Computed values

Mo(CH2CHCH2)Cp(CO)2 adsorbed on Mo(321) precovered with 1.8 CH2CHCH2 per nm², 1.67 nm² cell
functional: r2SCAN+rVV10//rev-vdW-DF2
remark: the same calculation in rev-vdW-DF2 missed its lab check on clean surfaces; the layer rearranges into a higher form than its reference, and a lower one may exist; an adsorbate's ring lies on the surface, and has nearly left its metal; the search may have missed a lower arrangement of the layer
adsorption energy (negative values indicate binding): -5.85 eV